## H loss from cyclo[C(CH2CH3)CH2CH2CH2CH2]* to the surface, giving cyclo[C(CH2CH3)CH2CH2CH2CH]* + H*, on Al/Co-terminated CoAl(110)
optB88-vdW//rev-vdW-DF2 results
remark: the same calculation in rev-vdW-DF2 missed its lab check; no saddle, as the path falls straight to the products
activation energy along the proposed path, from the adsorbed reactant: 0.13 eV

## the reaction SiClCH2CHCH2* → SiCH2CHCH2* + Cl* on Si-terminated NiSi2(111)
r2SCAN+rVV10//rev-vdW-DF2 results
remark: the same calculation in rev-vdW-DF2 missed its lab check
E_a from the adsorbed reactant: 0.69 eV

## amorphous Si3N4 surface with 4.3 NH2 nm⁻² and 4.3 NH nm⁻², reaction N-H* + SiH3(NiPr2) → N-SiH3* + HNiPr2 (SiH3(NiPr2) = (diisopropylamino)silane), at a gas pressure of 10 Pa, in a 1.16 nm² simulation cell
transition-state theory on optB88-vdW//r2SCAN+rVV10 results
remark: r2SCAN+rVV10 missed its lab check on sticking probabilities; a lower path may exist; its edge-sharing tetrahedra may be unusually reactive; one patch of a glass that a learned potential made; the slab has a lower form
Arrhenius activation energy of the reaction from the adsorbed state at 250 °C: 1.13 eV
log10 of the first-order rate constant for reaction of the adsorbed species, in s⁻¹, at 250 °C: 0.5
log10 of the reverse rate constant in s⁻¹ at 250 °C: -2.2
base-10 logarithm of the reactive sticking coefficient, 250 °C: -10.4

## amorphous In-Ga-Zn oxide (In:Ga:Zn = 3:2:1), O vacancy holding one H (charge -1; with two electrons trapped on metals)
r²SCAN results
remark: not checked against measurements; a learned potential made the glass; without the cell's charged background, about 0.2 eV higher per unit of positive charge; with the core hole its sign may differ; most sites may ionize in a larger cell; some sites include a lasting rearrangement of the glass; most sites are probably less stable than at charge +1
initial-state O 1s ⟨E_B(with defect) − E_B(without defect)⟩ over the same O atoms within 4 Å of the defect (average of 6 sites): -0.08 eV
initial-state O 1s ⟨E_B(with defect) − E_B(without defect)⟩ over the same O atoms within 4 Å of the defect (minimum of 6 sites): -0.18 eV
initial-state O 1s core-level shift (CLS) in binding energy, averaged over O within a 4 Å radius of the defect versus the same atoms in the pristine host, highest among 6 defect sites: 0.09 eV

## single Ru dopant replacing a host atom 2.3 Å under the Pd(111) surface
BEEF-vdW on rescaled rev-vdW-DF2 geometries results
remark: the same calculation in rev-vdW-DF2 missed its lab check on pure metals; magnetic, but relaxed without spin
substitution energy of Ru for Pd relative to bulk Ru and bulk Pd: 0.55 eV
segregation energy relative to the equivalent site 4.5 Å below the surface (negative if this site is favored): -0.05 eV

## c(4×4)β reconstruction of clean GaAs(001), reaction Zn(CH3)2(g) → ZnCH3* + CH3* (dissociative adsorption) at the two atoms of one dimer (bare As and bare As), at the center dimer of a dimer block, 1.28 nm² supercell
r2SCAN+rVV10 results
remark: this method missed its lab check on barriers; other bonds change too
activation energy from the adsorbed state: 1.22 eV
E_TS − E(separated reactants): 0.72 eV
reverse activation energy: 1.86 eV
overall kinetic barrier (largest cumulative energy climb between any state and a later one): 1.22 eV

## (0001) face of ruthenium with 25% of its hcp hollows filled by oxygen in a 2×2 superstructure, O atom (bonded to H and C; donating 2 H bonds to O) of intact adsorbed acetylacetone (enol), coverage 0.99 × 10¹⁴ cm⁻²
RPBE ΔSCF on r2SCAN+rVV10 geometries results
remark: its lab check passed, but had no case like this
O 1s core-level binding energy (CLBE, Fermi-level reference, aligned to one measured peak): 533.09 eV

## amorphous In-Ga-Zn oxide (In:Ga:Zn = 4:2:3), Zn atom (bonded to 3 O; to 4 O without the defect; 3.77 Å from the defect) at an O vacancy holding one H (charge -1; as H on metal; the missing O was bonded to 1 In, 1 Ga and 1 Zn; nearest metals Zn at 1.8 Å, In at 1.8 Å, In at 2.8 Å, In at 2.9 Å and Ga at 3.1 Å)
HSE06 on r2SCAN geometries results
remark: such values missed their lab check; a learned potential made the glass; metals trap two of the electrons, and in HSE06 such forms are almost never as stable as charge +1
⁶⁷Zn C_Q: 47.9 MHz

## amorphous In-Ga-Zn oxide (In:Ga:Zn = 2:2:1), O atom (of a hydroxyl; neighbours Ga at 1.86 Å (which has 4 O), In at 2.31 Å (6 O), Zn at 2.39 Å (5 O); H at 0.973 Å; 0.97 Å from the defect) at interstitial H (charge +1; as a hydroxyl; nearest metals Ga at 2.4 Å, In at 2.5 Å, Zn at 2.8 Å, Ga at 2.9 Å and In at 3.4 Å)
r2SCAN ΔSCF results
remark: a learned potential made the glass; without the cell's charged background, about 0.2 eV higher per unit of positive charge
XPS chemical shift ΔE_b of the O 1s level relative to its mean in the defect-free film: 1.87 eV

## wurtzite ZnO, Mg_{Zn}–Li_{i}, charge +1, atom: Li with 3 O at 1.92 to 1.93 Å and 6 Zn at 2.39 to 2.48 Å, part of the defect
PBEsol ΔSCF on r2SCAN geometries results
remark: such values missed their lab check, which had only other elements
ΔE_B(Li 1s) relative to Li_Zn (q = -1): 2.37 eV

## N dangling bond (back-bonded to two Si) near the nitrided SiO2/Si(110) interface, 0.3 Å into the amorphous SiO2 from interface 2, total charge +1, reaction: among the atoms of N-H + H on an anion, a step that breaks Si-Si, Si-H, Si-H and N-H and forms Si-N, Si-Si and H-H
HISS results
remark: one path at one site in one model; not checked against measurements
energy change of the reaction (products minus reactants): 0.45 eV

## 4H-SiC, point defect Be_{C}, site 2a, first coordination shell 4 × Si, average site–Si distance 1.89 Å
r²SCAN results
remark: this charge state isn't settled
Bader charge of the Be atom in charge state +1: 1.33 e

## gaseous BH2Ph, name: phenylborane
CCSD(T)//ωB97X-D3(BJ) results
remark: not checked against measurements
vertical IE: 9.55 eV
adiabatic ionisation potential (AIP): 9.30 eV
VEA: 0.30 eV
AEA: 0.46 eV
anion VDE: 0.46 eV

## gas-phase dissociation RuMeCl3 → RuMeCl2 + Cl
B2GP-PLYP-D3(BJ)//ωB97X-D3(BJ) results
remark: not checked against measurements; a ground state's spin is unsure
bond dissociation energy (BDE) at 0 K: 2.72 eV

## reaction RuO(OH)* → RuO* + OH* on Ru/Si-terminated CsCl-type RuSi(110)
harmonic transition-state theory on rev-vdW-DF2 results
remark: this method missed its lab check on barriers
log₁₀ of the forward rate constant k_f (s⁻¹) at 200 °C: 4.0
log₁₀ of the forward rate constant k_f (s⁻¹) at 300 °C: 5.6
log₁₀ of the forward rate constant k_f (s⁻¹) at 400 °C: 6.7
log10 of the backward rate constant in site⁻¹ s⁻¹ at 300 °C and unit coverages: 7.1

## solid Zn2(C8H18NO)2(Et)2 (C8H18NO has SMILES CC(CN(C)C)C(C)(C)[O-]), P21/c molecular crystal with 2 formula units in the primitive unit cell
rev-vdW-DF2 results
D_calc: 1.338 g/cm^3
lattice parameter along the unique axis: 9.243 Å
Γ-point frequency of the lowest optical branch: 34 1/cm

## CH2C(O)CHCO_ads on cobalt (0001)
rev-vdW-DF2 results
shortest adsorbate-to-substrate C–Co bond distance: 1.99 Å
shortest adsorbate-to-substrate O–Co bond distance: 1.97 Å
longest C–H bond in the adsorbed species: 1.11 Å
max. C-C bond length (adsorbate): 1.46 Å
longest C–O bond in the adsorbed species: 1.36 Å

## gaseous As(OEt), name: ethoxoarsenic
ωB97M-V without VV10//ωB97X-D3(BJ) results
remark: not checked against measurements
mean electronic polarisability at zero frequency: 9.43 Å³

## an extra Mg atom in amorphous Ta2O5, charge +2, mean over cells
r²SCAN results
remark: a learned potential made the glass
Bader charge of magnesium (Mg) at the beginning of the diffusion hop: 1.78 e
net spin moment at the start of migration: 0 μ_B
distance between Mg and the closest neighboring atom in the initial configuration for migration: 1.99 Å
deformation energy of the glass, initial site of the hop: 1.93 eV

## gaseous FeCl(CO)3, name: tricarbonylchloroiron
ωB97M-V without VV10//ωB97X-D3(BJ) results
remark: not checked against measurements; a ground state's spin is unsure
mean electronic polarisability at zero frequency: 13.2 Å³

## amorphous InGaZnO4 of low density (5.24 g/cm³), O atom (bonded to 1 In and 2 Ga; 2.80 Å from the defect) at an O vacancy holding two H (charge +2; as one H on metal and a hydroxyl; the missing O was bonded to 2 Ga and 1 Zn; nearest metals Ga at 1.9 Å, Ga at 1.9 Å, Zn at 2.6 Å, In at 3.6 Å and Ga at 3.8 Å)
LAK on r2SCAN geometries results
remark: such values missed their lab check; a learned potential made the glass
oxygen-17 quadrupolar coupling C_Q: 3.30 MHz

## zinc-blende BP (space group F-43m), Sn on P's site, charge -1, no free-carrier scattering, 1e20 defects/cm³
r2SCAN + T-matrix and Boltzmann transport results
remark: this method missed its lab check on dopants that give free carriers
mean inverse phonon lifetime at 1.5 THz from defect-induced force-constant changes alone: 0.0066 ns⁻¹
mean inverse phonon lifetime at 2 THz from defect-induced force-constant changes alone: 0.020 ns⁻¹
mean inverse phonon lifetime at 3 THz from defect-induced force-constant changes alone: 0.11 ns⁻¹
mean inverse phonon lifetime at 4 THz from defect-induced force-constant changes alone: 0.41 ns⁻¹
mean inverse phonon lifetime at 6 THz from defect-induced force-constant changes alone: 6.6 ns⁻¹
mean inverse phonon lifetime at 8 THz from defect-induced force-constant changes alone: 44 ns⁻¹

## one Cu atom on free-standing monolayer h-BN with a 21.8° tilt boundary of pentagons and heptagons, with B-B bonds, where it lands from above, in a periodic sheet of 96 atoms
HSE06+rVV10 on r2SCAN+rVV10 geometries results
remark: the cell has a second, opposite boundary
highest occupied eigenvalue aligned to the electrostatic vacuum potential on the atom's side: -4.42 eV
LUMO energy relative to the vacuum level on the atom's side: -2.96 eV

## Mo in place of one Rh atom 4.5 Å below the stepped Rh(211) surface
BEEF-vdW on rescaled rev-vdW-DF2 geometries results
remark: the same calculation in rev-vdW-DF2 missed its lab check on pure metals
substitution energy of Mo for Rh relative to bulk Mo and bulk Rh: -0.80 eV